Task: estimate the SevenNet-l3i5+D3(BJ) (machine-learned potential) result for AgBi₂O₃F (P2₁/m).
Answer: average volume per atom 16.4 A^3/atom

Q: What does LDA give for a (110)-oriented slab of TiFe₂Rh (thickness of about 8 Å, with substitution of the outermost Fe by Os)?
A: The magnetic moment per atom is 0.65 μB/atom.

Q: What does GGA-PBEsol give for a Hg(Al) center (site 2 of 2) in D022 niobium trialuminide (on 1 of 27 sublattice sites)?
A: The average DOS within approximately ±0.4 eV of the Fermi level is 0.225 states/eV per atom.

Q: What does HSEsol give for YSc₅C₂ (C2/m)?
A: The average volume per atom is 19.9 A^3/atom.

Q: What does HISS give for the (112̄0) facet of Ge₅Si₄C (R3m) (5.7 Å thin film)?
A: The theoretical band gap is 0.00 eV.

Task: estimate the r²SCAN result for LaBi₃In₄O₁₂ (Pm).
Answer: average volume per atom 13.9 A^3/atom

Task: estimate the PET-OMat-S (machine-learned potential) result for the (110) facet of Zn₂SeTe (I4̄2d) (10.4 Å thin film).
Answer: surface energy σ 0.26 J m⁻²

Task: estimate the r²SCAN result for the (112̄0) facet of KIrSe₂ (R3̄m) (7.7 Å thin film).
Answer: EA 3.13 eV

Task: estimate the LDA result for a neutral Te(Ti) center in a sheet of TiGeTe₄ (36-site supercell) (remark: doubtful).
Answer: ionization energy 4.75 eV

Task: estimate the HSE result for an As(P) center in Nb₅Si₂P (Fmmm) (on 1 of 4 sublattice sites).
Answer: average DOS within approximately ±0.4 eV of the Fermi level 0.416 states/eV per atom

Q: What does MACE-MPA-0 (machine-learned potential) give for PdNi2Sn4 (R-3m)?
A: The lowest optical phonon frequency at Γ (imaginary shown as negative) is 74.62 cm-1.

Q: What does r²SCAN give for the (010) surface of CuGe2As3 (Cc) (5.9 Å film)?
A: The mean NN distance is 2.366 Å, the slab thickness d between the centres of the outermost atoms is 4.376 Å and the separation of the closest pair of atoms is 2.320 Å.

Task: estimate the r²SCAN result for a Pd(Pt) center (next to 3 Ge, 5 Pt and 2 Si) in Pt₆Ge₃Si (C2/m) (on 1 of 18 sublattice sites).
Answer: unit cell dimension a 12.34 Å, length of lattice vector b 3.349 Å, unit cell dimension c 7.655 Å, mean distance between the dopant and its 10 nearest neighbours 2.732 Å and relative change in volume per atom -0.137 %

Q: What does GGA-PBEsol give for a neutral Al(Sn) center (site 3 of 4) in ZrMn₆AlSn₅ (P6̄m2) (39-site supercell)?
A: The mean outward relaxation of the nearest neighbours around the defect is -0.032 Å and the largest host-atom relaxation distance is 0.074 Å.

Q: What does vdW-DF-C09 give for GeSi₃C₃Sn (Pm)?
A: The average DOS within approximately ±0.4 eV of the Fermi level is 0.091 states/eV per atom.

Q: What does LDA give for the (110) facet of rutile-type silicon(IV) oxide (8.9 Å thin film)?
A: The surface energy σ is 1.73 J m⁻².
Experimentally, SiO2 (amorphous) has a mean surface energy of 0.27 J/m² (surface enthalpy).